Calculated properties

Formula & Space group & Theory & Compression modulus [GPa] \\
\hline
Mg₄La₃Sb₅O₂₁ & P1 & r2SCAN+U & 154 \\